trigonal ordered Mg0.5Zn0.5O [P3m1], (11-20) facet, 4.9 Å film by MACE-MPA-0+D3(BJ) (machine-learned potential) -> surface energy 1.49 J/m²
face-centered cubic Cu, (111) facet, 4.2 Å film by DFT-r2SCAN -> work function 4.75 eV [experiment: work function 4.94 eV (single crystal, (111) face, clean surface)]
monoclinic Hf4AuAgAl6 [C2/m] by DFT-PBEsol -> lattice constant a 8.994 Å, lattice constant b 5.287 Å, lattice constant c 9.155 Å
trigonal ordered Si0.5Ge0.375Sn0.125 [P3m1], As(Ge) (site 1 of 3), 1 in 12 by DFT-r2SCAN -> substitution energy 0.53 eV
orthorhombic ordered TiGa0.5Al0.5 [Pmmm], (110) facet, 6.9 Å film by DFT-PBE -> density of states within about 0.2 eV of the Fermi level 1.181 states/eV per atom
monoclinic Ni3Al4 [C2/m], (001) facet, 13.7 Å film by DFT (LDA) -> work function 4.63 eV
rhombohedral Li4TaNb3O12 [R3] by SevenNet-l3i5+D3(BJ) (machine-learned potential) -> transverse speed of sound in a polycrystal 3.106 km/s, elastic Debye temperature 468.5 K
orthorhombic LaGa2 [Imma], (001) facet, 4.2 Å film by DFT-r2SCAN -> surface energy 1.16 J/m²